According to PET-OMat-S (machine-learned potential), Pb₂CdSnTe₄ (space group R3m) has a lowest optical phonon at the zone centre (negative if imaginary) of 26.25 cm⁻¹.